## Sc4BBi2 in I4/mmm, #139
r2SCAN meta-GGA results
remark: metallic, and in good metals electrons carry most of the heat
ratio of bulk to shear moduli (K/G): 1.70
longitudinal speed of sound: 4.42 km s⁻¹
shear sound velocity: 2.54 km s⁻¹
average sound velocity: 2.82 km s⁻¹
T_Debye: 296 K
glass limit of κ_lat: 0.66 W/m-K

## TiTaMo in C2/m, #12
r2SCAN meta-GGA results
11 component of the elastic stiffness tensor in Voigt notation: 293 GPa
12 component of the elastic stiffness tensor in Voigt notation: 148 GPa
13 component of the elastic stiffness tensor in Voigt notation: 123 GPa
22 component of the elastic stiffness tensor in Voigt notation: 278 GPa
23 component of the elastic stiffness tensor in Voigt notation: 147 GPa
33 component of the elastic stiffness tensor in Voigt notation: 297 GPa